{"compound": "Ru(0001) (clean surface)", "system": "reaction RuCp2 → C10H9Ru* + H* (by C-H scission; RuCp2 = bis(cyclopentadienyl)ruthenium) at a full inhibitor layer of 3-hexyne (bound by hexyne → C6H9* + ½ H2; 3.2 per nm²), cell footprint 1.57 nm²", "method": "rev-vdW-DF2//r2SCAN+rVV10", "remark": "not checked against measurements; the inhibitors move aside, over an unknown barrier", "ΔE, separated reactants → adsorbed products [eV]": 1.79}
{"compound": "SiCl4(a) → SiCl3(a) + Cl(a) on the Mo(110) facet", "method": "optB88-vdW//rev-vdW-DF2", "remark": "not checked against measurements", "energy change of the surface reaction, each species adsorbed on its own [eV]": -2.73}